{"compound": "Hf_Pt in PtSi(011) (Si-terminated, site depth 1.0 Å)", "system": "cell edges b₀ < a₀ < c₀", "method": "BEEF-vdW on rescaled rev-vdW-DF2 geometries", "remark": "the same calculation in rev-vdW-DF2 missed its lab check on pure metals", "ΔE_sub (Hf from Hf(s), Pt to Pt(s)) [eV]": 0.82, "ΔE_seg (this site minus the equivalent site at 4.0 Å depth) [eV]": 0.13}
{"compound": "(0001) face of bare ruthenium", "system": "ordered monolayer of the carboxylic acid C13H10O2 (R-COOH → RCOO* + ½ H2, R = biphenyl-4-yl)", "method": "rev-vdW-DF2", "remark": "not checked against measurements; a small difference, which magnifies errors", "reaction energy per additional molecule as coverage goes from 3.17 to 3.97 nm⁻² (negative if favourable) [eV]": -2.6, "reaction energy per additional molecule as coverage goes from 3.97 to 4.54 nm⁻² (negative if favourable) [eV]": -2.1}
{"compound": "H-covered InN(0001)", "system": "reaction SiH4(g) + H* → SiH3* + H2(g) (exchange with a surface group; the molecule's Si atom gives one of its own H atoms to the leaving group, and takes the surface's) at a surface In atom, H on three top atoms in four, 1.30 nm² cell", "method": "r²SCAN+rVV10", "ΔE_ZPE of adsorption, prior to reaction [eV]": 0.02, "zero-point correction to ΔE_rxn, from the separated reactants to the separated products [eV]": -0.07}
{"compound": "rock-salt ZrN", "space_group": "Fm-3m", "method": "r²SCAN + Boltzmann transport", "remark": "this method missed its lab check; the phonons aren't converged", "electron mean free path at 295 K, ρλ/ρph [nm]": 4.71, "current-weighted electron mean free path at 295 K [nm]": 4.85}